Simulation summary

formula	symmetry	system	theory	workfunction [eV]
tetragonal Mg₂InGa₄	#139	(110) surface plane	DFT-r2SCAN	3.83
rhombohedral BiIrTe₆	#148	(101̄0) surface plane	DFT-r2SCAN	5.02
orthorhombic AuGa	#62	(210) surface plane	DFT-PBEsol	4.67
tetragonal PrB₂C₂	#127	(001) surface plane	DFT-r2SCAN	2.58
trigonal VMo₂	#164	(123̄1) surface plane	DFT-r2SCAN	4.01
PdTl	P63/mmc	(11-20) surface	DFT-r2SCAN	3.79
SrCaNi2H6	Fm-3m	(110) surface, no spin	DFT-r2SCAN	3.21
cubic Ni₃Ga₃Si₄	#229	(110) surface plane, no spin	DFT-r2SCAN	4.47